Formula; Symmetry; System; Theory; Remark; Result
ZnSnO3(001) slab; C2/m; 15.1 Å slab; DFT-PBEsol; -; surface energy per unit area 0.92 J/m2
VTaNbC3; Imm2; -; PET-OMat-S (machine-learned potential); -; formation energy from the elements -0.51 eV atom⁻¹
PbSi4C5; R3m; neutral Pb antisite on the Si site (site 4 of 4), periodic cell with 30 atoms; GFN1-xTB (tight binding); -; "calculated largest gap near E_F 1.583 eV; calculated HOMO-LUMO energy gap ΔE_HL 1.583 eV"
MoPb2(0001) slab; P6_422; 12.6 Å slab; r2SCAN+rVV10; doubtful: the cell's symmetry or starting geometry may have kept it from a lower structure; vacuum work function 4.14 eV
Nb4C4N; Cm; -; PET-OMat-S (machine-learned potential); -; average volume per atom 12.2 Å^3/atom
alpha-quartz SiO2; P3_121; neutral O monovacancy, 27-atom simulation cell, Si-rich chemical potentials; DFT (LDA); doubtful: it includes the strain energy of another functional's geometry; ΔE_f 1.23 eV
TiSi2; -; (010)-oriented film, roughly 8 Å in thickness, outermost Si sites occupied by Al; DFT-PBE; -; near-Fermi-level density of states (DOS, window half-width ≈ 0.2 eV) 0.684 states/eV per atom
PbSbAsO6; P312; -; DFT-PBEsol; -; electron band mass 0.36 m0
ordered InSe0.5S0.5; Pm; two-dimensional (2D) nanosheet, layer count 2; DFT-HSE06; -; calculated bandgap 2.08 eV
YSc2InN4; I4/mmm; substitutional Sn on the Sc site, 1-in-8 replacement; DFT (LDA); doubtful: it includes the strain energy of another functional's geometry; ΔE_sub 5.30 eV
ordered Ga0.5Al0.5P0.5Sb0.5(11-20) slab; R3m; 4.2 Å slab; DFT-PBE; -; surface energy per unit area 0.38 J/m2
MgCdSSe; P3m1; (11-20) surface, 8.3 Å film; revPBE; -; E_vac − E_VBM 6.16 eV